DFT results

formula & space group & method & remark & result \\
\hline
ZrFe3Co3Ga6 & #2 & r²SCAN & the magnetic order is undecided & largest atomic moment 2.64 μB; magnetisation 0.00 T; size of the spin polarisation at Fermi level 0.00 %; lead of parallel spins over the best other order -1 meV per magnetic atom \\
Nd5Ru2O12 & #12 & r²SCAN & 4f moments left out & largest atomic moment 1.34 μB; magnetisation 0.00 T; lead of parallel spins over the best other order -21 meV per magnetic atom \\
TiVH4 & R-3m & r²SCAN & - & largest atomic moment 1.14 μB; magnetisation 0.00 T; size of the spin polarisation at Fermi level 0.00 %; lead of parallel spins over the best other order -26 meV per magnetic atom \\
FeRh5Al6 & #71 & r²SCAN & - & largest atomic moment 0.51 μB; magnetisation 0.00 T; size of the spin polarisation at Fermi level 0.00 %; lead of parallel spins over the best other order -8 meV per magnetic atom \\